Computed values

Within PBEsol on HSE06 geometries, As on N's site next to Mn on Ga's site in wurtzite GaN in P63mc (charge +2, spin 1, about C3v symmetry, nucleus: Ga with 4 N at 1.94 to 1.98 Å, 4.75 Å from the atom with the most spin) is found to have an e²qQ/h for ⁶⁹Ga of 12.5 MHz and a site spin magnetisation (Voronoi-cell integration) of 0.000 electrons.
Within transition-state theory on HSE06-D3(BJ)//r2SCAN+rVV10, the etch step (*O)2SiF2 + H2O(g) → (*O)SiF2(OH) + *OH (H2O breaking the Si-O back bond; once the site has reacted with 2 HF) on bare α-quartz SiO2(0001), closed by siloxane bridges (1.44 nm² cell) (remark: r2SCAN+rVV10 missed its lab check on barriers) is found to have a log10 of the rate per empty site in s⁻¹ for gas-phase reactant at 1 Torr crossing the barrier at 25 °C of -11.1, a log10 of the rate per empty site in s⁻¹ for gas-phase reactant at 1 Torr crossing the barrier at 250 °C of -5.8, a log10 of the rate per empty site in s⁻¹ for gas-phase reactant at 1 Torr crossing the barrier at 600 °C of -2.8, a log10 of the rate constant (s⁻¹) from the adsorbed state at 25 °C of -5.5 and a log10 of the rate constant (s⁻¹) from the adsorbed state at 250 °C of 1.2.
Within r2SCAN+rVV10//rev-vdW-DF2, the reaction Ru(PhEt)(chd)* → Ru(PhEt)* + chd* on Ru(10-15) precovered with 1.2 PhEt per nm² (1.69 nm² cell, PhEt: ethylbenzene, chd: 1,3-cyclohexadiene) (remark: the same calculation in rev-vdW-DF2 missed its lab check on clean surfaces' barriers; close to its periodic image, so may depend on the cell's size) is found to have a transition-state energy referenced to the vapour-phase reactant of -5.39 eV and a change in apparent activation energy relative to the clean surface, both measured from the gas phase of 0.32 eV.
the reaction CH2CHCH* + O* → CH2CCH* + OH* on the Rh(100) surface was studied in optB88-vdW//rev-vdW-DF2 (remark: not checked against measurements), where its reaction energy at infinite separation of the adsorbed species equals -0.37 eV.
interstitial H near the interface of SiO2 on relaxed Si0.75Ge0.25(001) (Si0.75Ge0.25 side of interface 1, 0.2 Å in, coordinated by 2 Si when charged +1 and by 1 Si when charged -1) was studied in HSE06 (remark: one site in one model), where its net magnetic moment (spin only) in charge state +1 equals 0.00 μB, its shortest bond length of the H atom, to Si, charge state +1 equals 1.614 Å and its net atomic charge on the H atom from IAO population analysis, charge state +1 equals -0.19 e.
Within r2SCAN-D4/SMD//B3LYP-D4, the cleavage of the Si–N bond of the silicon nitride cluster model Si(OH)3-NHSiH3 by HF in aqueous solution (4 added explicit waters, c(etchant) = 1 mol/L, along the associative path) (remark: this method missed its lab check; ωB97M-V's Si-N barriers are far below those from measured etch rates) is found to have an overall free-energy barrier ΔG‡ (25 °C, largest climb from the reactants or any earlier minimum) of 43.8 kJ/mol and a log10 of the Eyring rate constant per bond (s⁻¹) at 25 °C and 1 M etchant of 5.1.
Within RPA@PBEsol//r2SCAN+rVV10, the reaction HCl(g) → HCl(surface, split or whole) on Ge(110):H with one H on every top-layer Ge atom, after uptake of 4.4 HCl per nm² (simulation cell with a 1.36 nm² cross-section parallel to the surface) (remark: r2SCAN+rVV10 missed its lab check on metals; a rebuilt layer, which a real surface needn't reach) is found to have an average ΔE of reaction over the coverage range from zero to the present coverage of -0.14 eV.
Within LAK on r2SCAN geometries, Si-substituted In2O3 (Ia-3, 1.56% of In atoms replaced, dopant density 4.8×10²⁰ cm⁻³) (periodic supercell, dopant charge state q = 0, site next to 6 O, undoped r2SCAN cell parameters, site point group -3, SOC not included) (remark: not checked against measurements; another form is close in energy, and other methods may prefer it) is found to have an electron–dopant coupling strength (RMS matrix element × cell volume, Δk = 0.54 Å⁻¹, 0.99 eV from the CB edge) of 5 eV Å³.
A C atom (bonded to 4 Si at 1.84 to 1.91 Å; 3.2 Å from the defect's centre; 1.9 Å into the 4H-SiC from the interface) at a C vacancy (charge -2; 3.7 Å into the 4H-SiC from the interface) in a stack of SiO2 layer on the 4H-SiC(1-100) surface was studied in PBEsol ΔSCF on HSE06 geometries (remark: atoms' shifts narrowly missed their lab check; one small model of the interface), where its C 1s binding energy minus its average over interior sites of the 4H-SiC without the defect equals -0.90 eV, its C 1s ΔBE (initial-state part, ref. mean BE inside 4H-SiC without the defect) equals -0.96 eV and its C 1s final-state shift with respect to the mean line in the interior of pristine 4H-SiC equals 0.06 eV.
Al(CH3CH(CH2)CH3)2* → Al(CH3CH(CH2)CH3)* + CH3CH(CH2)CH3* at the Al-terminated NiAl (100) surface was studied in harmonic transition-state theory on RPBE//rev-vdW-DF2 (remark: the saddle has no imaginary mode on a rigid slab; the barrier may be too low, as DFT didn't follow the whole path), where its log10 kf(200 °C) in s⁻¹ equals 11.6, its log10 kf(300 °C) in s⁻¹ equals 11.8, its log10 kf(400 °C) in s⁻¹ equals 11.9 and its log10 of the reverse rate coefficient in s⁻¹ per surface site at 300 °C, for unit coverages of the reacting species equals 2.1.
Within r2SCAN, a suspended (11-20)-oriented film, 1.13 nm in thickness, of hexagonal MoP in P-6m2 (7 layers of atoms, upper face decorated with ordered nitrogen adatoms at an areal density of 5.6 nm⁻²) (remark: this method missed its lab check on elements' work functions; magnetic here, unlike the bulk, perhaps spuriously) is found to have a mean work function φ (upper and lower surfaces) of 4.83 eV.
Within r2SCAN, an In atom (bonded to 5 O; 3.92 Å from the defect) at interstitial H (charge -1; as a hydroxyl; nearest metals Zn at 2.5 Å, Zn at 2.6 Å, Ga at 2.7 Å, In at 2.9 Å and Zn at 3.0 Å) in amorphous In-Ga-Zn-O (In:Ga:Zn = 1:1:2) (remark: such values missed their lab check, which had only other elements; a learned potential made the glass; metals trap two of the electrons, and in HSE06 such forms are almost never as stable as charge +1; includes a lasting rearrangement of the glass; the sign means little, as η is near 1) is found to have a ¹¹⁵In quadrupolar coupling constant C_Q of -291 MHz and a ηQ of 0.95.